| Compound | Symmetry | Functional | Result | observed |
|---|---|---|---|---|
| Al2 Ga1 Se5 Te1 Tl3 | Cm | r²SCAN+D3(BJ) | density 6.068 g/cm^3; mean nearest-neighbor separation 2.503 Å; a-axis length 20.36 Å; lattice parameter b 3.956 Å; c lattice constant 9.597 Å; angle β between the conventional lattice vectors a and c 116.9 deg | - |
| dreyerite (BiVO4) | - | PBEsol | density 6.290 g/cm^3; mean nearest-neighbor separation 1.828 Å; a-axis length 7.303 Å; c lattice constant 6.413 Å; Bi–neighbour distance averaged over the 8 closest atoms 2.439 Å | density 6.25 g/cm³ (dreyerite, X-ray), a = 7.3, c = 6.457 Å (zircon) |
| Cd2 Hg5 Mg3 S8 Se1 Te1 | Pm | PBEsol | density 5.703 g/cm^3; mean nearest-neighbor separation 2.511 Å; a-axis length 7.193 Å; lattice parameter b 4.176 Å; c lattice constant 17.28 Å; angle β between the conventional lattice vectors a and c 98.25 deg | - |
| Ge2 S1 Te1 | P21/m | rVV10 | density 4.862 g/cm^3; mean nearest-neighbor separation 2.585 Å; a-axis length 4.502 Å; lattice parameter b 4.031 Å; c lattice constant 11.67 Å; angle β between the conventional lattice vectors a and c 100.4 deg | - |
| Co2 Ni1 Ru1 Si8 | Pmm2 | PBE | density 5.144 g/cm^3; mean nearest-neighbor separation 2.329 Å; a-axis length 3.806 Å; lattice parameter b 5.534 Å; c lattice constant 7.698 Å; Ni–neighbour distance averaged over the 8 closest atoms 2.358 Å | - |
| Mg1 O8 Si1 Sn1 Zn3 | R3m | r²SCAN | density 5.558 g/cm^3; mean nearest-neighbor separation 1.873 Å; a-axis length 5.923 Å; c lattice constant 14.61 Å; Mg–neighbour distance averaged over the 6 closest atoms 2.091 Å; Zn–neighbour distance averaged over the 6 closest atoms 2.111 Å | - |
| Hf4Se3S5 | Cm | PBE+D3(BJ) | density 6.767 g/cm^3; mean nearest-neighbor separation 2.571 Å; a-axis length 12.63 Å; lattice parameter b 7.294 Å; c lattice constant 5.921 Å; angle β between the conventional lattice vectors a and c 90.62 deg | - |
| Au1 K1 O1 Rb2 | P4/mmm | PBEsol | density 4.528 g/cm^3; mean nearest-neighbor separation 2.881 Å; a-axis length 5.484 Å; c lattice constant 5.159 Å; K–neighbour distance averaged over the 2 closest atoms 2.579 Å; Rb–neighbour distance averaged over the 2 closest atoms 2.742 Å | - |
| Al1 In1 | Pm | PBEsol | density 5.541 g/cm^3; mean nearest-neighbor separation 2.890 Å; a-axis length 5.371 Å; lattice parameter b 3.105 Å; c lattice constant 10.47 Å; angle β between the conventional lattice vectors a and c 103.4 deg | - |
| Ta3Nb2Si4C | Imm2 | PBEsol | density 9.243 g/cm^3; mean nearest-neighbor separation 2.447 Å; a-axis length 2.906 Å; lattice parameter b 4.971 Å; c lattice constant 21.22 Å; C–neighbour distance averaged over the 6 closest atoms 2.208 Å | - |
| Nb1 P4 Ta3 | C2 | PBEsol | density 10.16 g/cm^3; mean nearest-neighbor separation 2.514 Å; a-axis length 4.687 Å; lattice parameter b 11.30 Å; c lattice constant 4.687 Å; angle β between the conventional lattice vectors a and c 90.09 deg | - |
| ferroelectric LiTaO3 | R3c | PBE | density 7.232 g/cm^3; mean nearest-neighbor separation 1.952 Å; a-axis length 5.192 Å; c lattice constant 13.92 Å; Ta–neighbour distance averaged over the 3 closest atoms 1.923 Å | density 7.45 g/cm³ (trigonal, single crystal, 298 K), a = 5.153, c = 13.755 Å (rhombohedral) |
| C1 Ge1 Si4 | C2221 | r²SCAN | density 3.321 g/cm^3; mean nearest-neighbor separation 2.082 Å; a-axis length 5.148 Å; lattice parameter b 15.05 Å; c lattice constant 5.085 Å; C–neighbour distance averaged over the 4 closest atoms 1.955 Å | - |
| Al2 B1 N3 | Amm2 | rev-vdW-DF2 | density 2.690 g/cm^3; mean nearest-neighbor separation 1.579 Å; a-axis length 5.901 Å; lattice parameter b 8.825 Å; c lattice constant 5.064 Å; B–neighbour distance averaged over the 3 closest atoms 1.472 Å | - |
| Hf5CP4 | I4/m | r²SCAN | density 10.14 g/cm^3; mean nearest-neighbor separation 2.429 Å; a-axis length 8.105 Å; c lattice constant 5.128 Å; P–neighbour distance averaged over the 6 closest atoms 2.623 Å | - |
| Cd3Hg2STe4 | Cm | PBEsol | density 6.579 g/cm^3; mean nearest-neighbor separation 2.699 Å; a-axis length 23.48 Å; lattice parameter b 4.518 Å; c lattice constant 6.330 Å; angle β between the conventional lattice vectors a and c 105.6 deg | - |
| Na4MoWO8 | F-43m | PBE | density 4.226 g/cm^3; mean nearest-neighbor separation 1.972 Å; a-axis length 9.227 Å; Mo–neighbour distance averaged over the 4 closest atoms 1.785 Å; W–neighbour distance averaged over the 4 closest atoms 1.796 Å | - |
| Mo1 O6 Ta2 V1 | R3 | r²SCAN | density 9.085 g/cm^3; mean nearest-neighbor separation 2.032 Å; a-axis length 4.920 Å; c lattice constant 15.82 Å; V–neighbour distance averaged over the 6 closest atoms 2.051 Å; Ta–neighbour distance averaged over the 6 closest atoms 2.083 Å | - |
| C5 Ge1 Pb1 Si5 | Cm | r²SCAN | density 5.099 g/cm^3; mean nearest-neighbor separation 1.961 Å; a-axis length 14.71 Å; lattice parameter b 3.256 Å; c lattice constant 6.691 Å; angle β between the conventional lattice vectors a and c 102.4 deg | - |
| Cd4STe2Se | Pmm2 | LDA | density 5.796 g/cm^3; mean nearest-neighbor separation 2.612 Å; a-axis length 4.365 Å; lattice parameter b 8.738 Å; c lattice constant 6.129 Å; Se–neighbour distance averaged over the 4 closest atoms 2.635 Å | - |
| Te5Se3 | I4/mmm | PBEsol | density 6.582 g/cm^3; mean nearest-neighbor separation 2.961 Å; a-axis length 8.454 Å; c lattice constant 6.178 Å; Te–neighbour distance averaged over the 6 closest atoms 3.030 Å; Se–neighbour distance averaged over the 6 closest atoms 3.010 Å | - |
| B2 Pb1 V5 | I4/mcm | PBEsol | density 7.917 g/cm^3; mean nearest-neighbor separation 2.221 Å; a-axis length 5.864 Å; c lattice constant 11.80 Å; Pb–neighbour distance averaged over the 10 closest atoms 2.731 Å | - |
| Cd1 Se2 Zn1 | P-4m2 | PBE+D3(BJ) | density 6.048 g/cm^3; mean nearest-neighbor separation 2.636 Å; Zn–neighbour distance averaged over the 4 closest atoms 2.636 Å; Cd–neighbour distance averaged over the 4 closest atoms 2.636 Å | - |
| Al1 As1 Ga1 In1 P2 | Cm | r²SCAN | density 4.216 g/cm^3; mean nearest-neighbor separation 2.414 Å; a-axis length 17.51 Å; lattice parameter b 4.008 Å; c lattice constant 8.037 Å; angle β between the conventional lattice vectors a and c 103.3 deg | - |